Calculated properties

When NaLiTi2O4 [C2/m] is calculated with MACE-MPA-0 (machine-learned potential), the B_0 is 132 GPa.
We ran DFT (PBE) on TaNbCN [Pmm2] and found that its B_0 is 301 GPa.
When TaW3Ge4Si4 [Cm] is calculated with MACE-MPA-0 (machine-learned potential), the B_0 is 212 GPa.
When Zn₂NiPt [Pmmm] is calculated with DFT (PBEsol), the B_0 is 186 GPa.